Simulation summary

HISS run on MgZrO3 in R-3, (0001) surface, 9.4 Å film finished: calculated E_gap = 6.54 eV
HSEsol+SOC run on CsRbOsO4 in I-4 finished: calculated E_gap = 2.59 eV
GGA-PBEsol run on ScAu intermetallic, slab cut parallel to the (110) plane, ≈14 Å thick, Sc → Li substitution at the outermost Sc sites finished: calculated E_gap = 0.00 eV
N12-SX run on sodium beryllium phosphide NaBeP in P4/nmm, No. 129, (100) surface, film thickness 9.4 Å finished: calculated E_gap = 1.93 eV
HSE run on SrAg4 intermetallic in I4/mmm, No. 139, (100) surface, film thickness 6.4 Å finished: calculated E_gap = 0.00 eV
r²SCAN run on Sr5S4Se in C2/m, No. 12, (100) surface, film thickness 12.3 Å finished: calculated E_gap = 1.22 eV
DFT-LDA run on lanthanum platinum rhodium germanide LaPtRhGe2 in P4/nmm, No. 129, (100) surface, film thickness 8.5 Å finished: calculated E_gap = 0.00 eV
HSE run on Ga4BAs3Sb2 in R3m, No. 160, (11-20) surface, film thickness 6.0 Å finished: calculated E_gap = 0.55 eV
r²SCAN run on barium strontium vanadium oxide Ba3SrV2O8 in Amm2, No. 38 finished: calculated E_gap = 0.00 eV
HISS run on CsCl-type LiTl, (110) surface, film thickness 7.2 Å finished: calculated E_gap = 0.00 eV
HSEsol run on Ni2AuGa intermetallic in Pmma, No. 51, (100) surface, film thickness 8.9 Å finished: calculated E_gap = 0.00 eV
r²SCAN run on tantalum nickel boride TaNiB in Cmcm, No. 63, (001) surface, film thickness 9.1 Å finished: calculated E_gap = 0.00 eV
rev-vdW-DF2 run on Nb2TeSe5 in Pm, No. 6 finished: calculated E_gap = 0.00 eV
r²SCAN run on CsTlZn2Sb2 in P-3m1, (11-20) surface, 11.3 Å film finished: calculated E_gap = 0.77 eV
DFT-LDA run on Co4PtAl5 intermetallic in P4/mmm, No. 123, (110) surface, film thickness 7.9 Å finished: calculated E_gap = 0.00 eV
r²SCAN+SOC run on lanthanum indium selenide La5InSe4 in I4/m, No. 87, (110) surface, film thickness 13.7 Å finished: calculated E_gap = 0.00 eV